{"formula": "tetragonal ZnY₂Pd₃", "sg": "P4/mmm", "case": "+2% (001) biaxial strain, out-of-plane dimension fixed", "xc": "WC", "remark": "doubtful: the k-mesh, or the interpolation on it, may be too coarse", "DOS near EF (about ±0.2 eV) [states/eV per atom]": 0.513}
{"formula": "A15 V₃Au", "sg": "Pm3̄n", "case": "-0.5% axial strain in the [001] direction", "xc": "r2SCAN meta-GGA", "DOS near EF (about ±0.2 eV) [states/eV per atom]": 1.594, "energy difference ΔE with respect to the unstrained lattice [meV atom⁻¹]": 0.402, "uniaxial stress σ (positive in tension) [GPa]": -1.691}
{"formula": "PtCuGaZn", "sg": "F-43m", "xc": "WC", "DOS near EF (about ±0.2 eV) [states/eV per atom]": 0.281, "Fermi-surface average of vF [10⁵ m/s]": 11.21}
{"formula": "trigonal TaPtSe₂Te₂", "sg": "P3̄m1", "xc": "HLE17", "DOS near EF (about ±0.2 eV) [states/eV per atom]": 0.431}